First-principles data

## Ba3Mg3SbAs2H3 (space group R3)
HSE06 results
E_f: -0.92 eV per atom

## triclinic Ag2SrSiS3Se (space group P1)
HSE06 results
calculated E_gap: 1.52 eV

## CsCoS2 (space group Immm), -3.6% uniaxial strain along [001], other dimensions held
PBEsol results
near-Fermi-level density of states (DOS, window half-width ≈ 0.2 eV): 0.679 states/eV per atom
spin polarization near the Fermi level: -31.49 %
largest local spin magnetic moment μ_spin: 0.456 Bohr magnetons
energy difference ΔE with respect to the unstrained lattice: 3.113 meV/atom
uniaxial normal stress (compression negative): -1.107 GPa

## orthorhombic Ga2Ta3B2 (space group Immm)
r2SCAN results
remark: doubtful
average distance between Ga and its 2 nearest neighbours: 2.149 Å